SnPdSr (space group Pnma, No. 62) (spin polarization neglected) was studied in DFT (r2SCAN), where its density ρ equals 6.98 g/cm^3, its cohesive energy equals 3.84 eV atom⁻¹ and its density of states at the Fermi level equals 0.39 per eV per atom.
A (010)-oriented surface of Ho₃O₄Cl (space group Cmcm, No. 63) was studied in r2SCAN+rVV10, where its surface formation energy equals 1.3 J/m^2.
SnZrF₆ (space group P2/c, No. 13) was studied in derived from the RPA on formation and cohesion (on r2SCAN's orbitals), where its E_form(RPA) normalised by the number of F atoms equals -4.39 eV.
Within DFT (r2SCAN), Mn₂CuS₄ (space group Fd3̄m, No. 227) is found to have a bulk modulus K of 88 GPa.
Within r2SCAN+rVV10, a (110)-oriented surface of BiCaBaF₇ (space group P2₁/c, No. 14) is found to have a surface formation energy of 0.5 J/m^2.
Within DFT (r2SCAN), Ti₆Ge₅ (space group Ibam, No. 72) (temperature: 1500, phases: crystal) is found to have a DFT-MD volume of the crystalline solid at 1500 K of 16.78 Å³/atom.
Within r2SCAN+rVV10, HgCu₂SiTe₂Se₂ (space group C2, No. 5) is found to have a net magnetic moment μ of 0.0 μB/atom.
Heusler SnFeCo₂ (double counting: fixed, kelvin: 600) was studied in r2SCAN+DMFT at 600 K with a fixed double counting, paramagnetic, where its charge gap of the paramagnetic DMFT solution equals 0.0 eV, its maximum persistent local magnetic moment along one axis in the paramagnetic state (DMFT) equals 2.60 μB and its largest instantaneous local magnetic moment along one axis from DMFT equals 2.82 μB.
Within DFT (r2SCAN), a (011̄2)-oriented surface of Ca₃GeN₃ (space group R3̄, No. 148) is found to have a surface formation energy of 1.0 J/m^2.
Within DFT-PBEsol, Sc4AsS3 (space group I4/mmm) is found to have a net magnetic moment μ of 0.0 μB/atom.
Within DFT (r2SCAN), a (100)-oriented surface of Ga₂Co₃Ge₂ (space group Immm, No. 71) is found to have a surface formation energy of 1.3 J/m^2.
Within r2SCAN+D4, a (010)-oriented surface of diphosphorus tetrabromide (space group P1̄, No. 2) is found to have a surface formation energy of 0.1 J/m^2.
Ta₂CrS₆ (space group P3̄1m, No. 162) was studied in DFT (r2SCAN), where its computed bandgap energy equals 0.0 eV.
Cu₂SrS₂ (space group P3̄m1, No. 164) was studied in DFT (r2SCAN), where its density ρ equals 5.00 g/cm^3, its formation energy ΔEcp relative to the most competing phases equals 40 meV/atom and its cohesive energy equals 4.18 eV atom⁻¹.
MoP₂O₇ (space group C2, No. 5) was studied in r2SCAN+U, where its density ρ equals 3.71 g/cm^3 and its formation energy ΔEcp relative to the most competing phases equals 20 meV/atom.
Sb₂TeI (space group R3̄m, No. 166) was studied in the RPA on formation and cohesion (on r2SCAN's orbitals), where its cohesive energy E_coh from ACFDT-RPA equals 2.37 eV atom⁻¹ and its E_f (RPA) equals -0.15 eV atom⁻¹.
A (111)-oriented surface of HgRhLa (space group Cmcm, No. 63) was studied in DFT (r2SCAN), where its surface formation energy equals 0.8 J/m^2.
Within G0W0 with the Bethe-Salpeter equation (from r2SCAN), NaAlO2 (space group Pna21) is found to have a computed optical energy gap from BSE on top of G0W0 of 6.46 eV, a lowest zero-momentum exciton energy EX (G0W0/BSE) of 6.52 eV and a computed binding energy of the exciton associated with the optical gap of 0.92 eV.
CuTaNbS4 (space group P3m1) was studied in DFT (r2SCAN), where its mean atomic volume equals 18 Å³/atom.
A (001)-oriented surface of In₅PtTb (space group P4/mmm, No. 123) was studied in DFT (r2SCAN), where its electron work function equals 4.2 eV.
Within DFT (r2SCAN), CrMg₃O₆ (space group R3̄, No. 148) is found to have a formation energy per atom of -2.3 eV atom⁻¹.
A (101̄1)-oriented surface of Mg₂Tb (space group P6₃/mmc, No. 194) was studied in DFT (r2SCAN), where its electron work function equals 3.5 eV.
Ag2CdGeTe4 (space group I-4) was studied in derived from DFT (r2SCAN), where its r²SCAN bandgap before the G₀W₀ correction equals 0.35 eV.
Al₄GaSb₅ (space group Imm2, No. 44) was studied in G₀W₀@HSE06, where its minimum direct G0W0 band gap (HSE06 starting point) equals 2.10 eV and its G0W0 offset of the lowest direct gap above the band gap (HSE06 starting point) equals 0.23 eV. Experimentally, Al0.8Ga0.2Sb (alloy, F-43m) has a band gap of 1.49 eV (300 K, cast ingot, p-type 8.6e17 to 2.8e18 cm-3, optical).